{"compound": "NiAlSn intermetallic", "space_group": "F-43m, No. 216", "system": "in the NiAlGe lattice", "method": "r2SCAN", "remark": "doubtful: differences from other cells or methods may come from unequal k-meshes, smearings or other settings", "G_VRH [GPa]": 68.57, "VRH-averaged elastic modulus E [GPa]": 187.3, "elastic constant C11 [GPa]": 336.6, "elastic constant C12 [GPa]": 180.5, "elastic constant C44 [GPa]": 62.87}
{"compound": "Mg4Ag2Au4InPb", "space_group": "P2/m, No. 10", "method": "PET-OMat-S (machine-learned potential)", "G_VRH [GPa]": 16.72, "VRH-averaged elastic modulus E [GPa]": 46.15, "VRH Poisson's ratio": 0.380, "v_L (polycrystal) [km s⁻¹]": 2.938, "aggregate shear-wave velocity V_S [km s⁻¹]": 1.292, "θ_D from elastic constants [K]": 160.9}